At the r2SCAN level, CaTaSi4C2N5 (Cmc21) shows a magnetic moment of 0.00 μB per atom.